DFT results

compound; space group; system; method; remark; isotropic component of the ¹⁷⁷Hf hyperfine tensor [MHz]; axial part (A∥ − A_iso)/2 of the ¹⁷⁷Hf hyperfine tensor [MHz]
o-HfO2; #29; zirconium-vacancy pair (Zr_Hf–Va_O), charge +1, spin 1/2, on the O site with 3 Hf at a mean 2.10 Å, about C1 symmetry, nucleus: Hf with 6 O at 2.01 to 2.22 Å, 3.92 Å from the atom with the most spin; r2SCAN on HSE06 geometries; "the electron may be partly the host's own; the isotropic part lacks core polarization"; 49.5; 6.94
ordered Hf0.5Zr0.5O2; #7; fluorine-magnesium pair (F_O–Mg_Hf), polar orthorhombic phase, Hf and Zr in alternate (001) planes, charge 0, spin 1/2, on the O site with 1 Hf and 2 Zr at a mean 2.11 Å, about C1 symmetry, nucleus: Hf with 7 O at 2.02 to 2.26 Å, 2.26 Å from the atom with the most spin; PBEsol on HSE06 geometries; "this charge is never the stable one; the isotropic part lacks core polarization"; -12.4; -0.33